DFT results

- (0001)-oriented hcp copper surface in P6_3/mmc, hexagonal, 6.2 Å thick layer: optB88-vdW (remark: doubtful) electronic DOS in a window of about ±0.2 eV centered on the Fermi energy 0.345 states/eV per atom
- TaNbC (tantalum niobium carbide) in P31m, trigonal: DFT (PBE) electronic DOS in a window of about ±0.4 eV centered on the Fermi energy 0.429 states/eV per atom
- GaAl2N3 (gallium aluminum nitride) in Cmc2_1, orthorhombic, (100) face, 9.4 Å thick layer: RPBE (remark: doubtful: it includes the strain energy of another functional's geometry) E_surf 2.27 J/m²
- NiSi (nickel monosilicide) in Pmmn, orthorhombic, (010) face, 14.6 Å thick layer: DFT (PBEsol) electronic DOS in a window of about ±0.2 eV centered on the Fermi energy 0.322 states/eV per atom